As measured, PbS2O3 (Pbca) has a formation enthalpy of -1.052 eV/atom. At the DFT-PBE level, PbS2O3 [P-1] shows a ΔH_f of -1.04 eV/atom.

At the DFT-PBE level, Fe₅B₂ [C2/c, No. 15] shows a D_calc of 7.41 g cm⁻³, an energy above the convex hull of competing phases of 36 meV per atom, a cohesion energy of 5.53 eV/atom and a total density of states (TDOS) at E_F of 0.63 per eV per atom.

According to r2SCAN+U, TaCoBa₂O₆ [C2/c, No. 15] has a D_calc of 7.61 g cm⁻³ and an energy above the convex hull of competing phases of 18 meV per atom.

At the r2SCAN+U level, nickel rhodite [Imma, No. 74] shows a D_calc of 7.09 g cm⁻³.